At the PBEsol on HSE06 geometries level, an Ir_Ga center in GaN (charge -1, spin 3/2, about C3v symmetry, nucleus: Ga with 4 N at 1.90 to 1.96 Å, 3.19 Å from the atom with the most spin, mean of 6 alike) (remark: the isotropic part lacks core polarization) shows a gallium-69 contact hyperfine constant of 2.32 MHz and a b(⁶⁹Ga) (axial hf term, A∥ = a + 2b) of 0.84 MHz.
At the r2SCAN on HSE06 geometries level, the Hf_Ga-Li_Ga associate in beta-Ga2O3 [C2/m] (charge +1, spin 1, on the Ga site with 4 O at a mean 1.84 Å and the Ga site with 6 O at a mean 2.00 Å, about C1 symmetry, nucleus: Ga with 6 O at 1.93 to 2.06 Å, 2.01 Å from the atom with the most spin) (remark: the isotropic part lacks core polarization; in a test radical the isotropic part was over 25% off the all-electron value) shows a gallium-69 contact hyperfine constant of -34.8 MHz and a b(⁶⁹Ga) (axial hf term, A∥ = a + 2b) of -0.58 MHz.